Calculated properties

Q: What does GGA-PBEsol give for ordered Ti0.5Hf0.5 (space group R-3m)?
A: The theoretical density is 9.761 g/cm3, the mean nearest-neighbour distance is 2.993 Å, the cell length a is 3.024 Å, the cell parameter along the c axis is 14.58 Å and the shortest Ti–X distance (X any atom) is 2.993 Å.